We ran r²SCAN on Co6Si2B (P-62m, No. 189) and found that its density is 7.73 g/cm³, its energy above competing phases is 44 meV/atom, its cohesive energy is 5.11 eV/atom and its states at Fermi level is 0.49 per eV per atom. We ran r²SCAN on Ba2P7Cl (P2_1/m, No. 11) and found that its density is 3.38 g/cm³, its energy above competing phases is -9 meV/atom and its cohesive energy is 3.89 eV/atom. We ran r²SCAN on Mg3Rh4Pb (R-3m) and found that its density is 9.22 g/cm³, its energy above competing phases is 2 meV/atom, its cohesive energy is 4.17 eV/atom and its states at Fermi level is 0.34 per eV per atom. When Nb2Pd3 (I4/mmm) is calculated with r²SCAN, the density is 10.56 g/cm³, the energy above competing phases is 76 meV/atom, the cohesive energy is 5.35 eV/atom and the states at Fermi level is 0.62 per eV per atom. When NbMoAl6 (P4/mmm) is calculated with r²SCAN, the density is 4.74 g/cm³, the energy above competing phases is 21 meV/atom, the cohesive energy is 4.60 eV/atom and the states at Fermi level is 0.14 per eV per atom. We ran r²SCAN on Co2MnGe (Pmn2_1, No. 31) and found that its density is 8.26 g/cm³, its energy above competing phases is 161 meV/atom, its cohesive energy is 4.25 eV/atom and its states at Fermi level is 0.55 per eV per atom. We ran r²SCAN on Li2BiSe3 (P-1, No. 2) and found that its density is 5.11 g/cm³, its energy above competing phases is 57 meV/atom and its cohesive energy is 3.02 eV/atom. We ran r²SCAN on AlB2-type ScB2 and found that its density is 3.67 g/cm³, its energy above competing phases is -463 meV/atom, its cohesive energy is 6.37 eV/atom and its states at Fermi level is 0.283 per eV per atom. In the lab, it shows a density of 3.67 g/cm³ (hexagonal, theoretical density). We ran r²SCAN on MnNiAl2 (I4/mmm) and found that its density is 5.46 g/cm³, its energy above competing phases is 82 meV/atom, its cohesive energy is 4.18 eV/atom and its states at Fermi level is 0.56 per eV per atom. We ran r²SCAN on RbAg3Te2 (C2/m) and found that its density is 6.33 g/cm³, its energy above competing phases is -18 meV/atom and its cohesive energy is 2.79 eV/atom. When Mn2FeB2 (P4/mbm) is calculated with r²SCAN, the density is 6.96 g/cm³, the energy above competing phases is 37 meV/atom, the cohesive energy is 5.04 eV/atom and the states at Fermi level is 0.52 per eV per atom. We ran r²SCAN on Sr5Sn3 (I4/mcm, No. 140) and found that its density is 4.33 g/cm³, its energy above competing phases is 4 meV/atom, its cohesive energy is 3.09 eV/atom and its states at Fermi level is 0.16 per eV per atom. We ran r²SCAN on Ce3Ta2N6 (I4/mmm, No. 139) and found that its density is 8.93 g/cm³, its energy above competing phases is -36 meV/atom, its cohesive energy is 6.77 eV/atom and its states at Fermi level is 0.49 per eV per atom. We ran optB86b-vdW on In2GeSe4 (C2/c, No. 15) and found that its density is 5.86 g/cm³ and its energy above competing phases is 12 meV/atom. We ran r²SCAN on Bi5Ir2O12 (C2/m, No. 12) and found that its density is 9.79 g/cm³, its energy above competing phases is 47 meV/atom, its cohesive energy is 4.27 eV/atom and its states at Fermi level is 0.24 per eV per atom. When Ba3Mo2O8 (C2, No. 5) is calculated with r2SCAN+U, the density is 5.53 g/cm³ and the energy above competing phases is 73 meV/atom.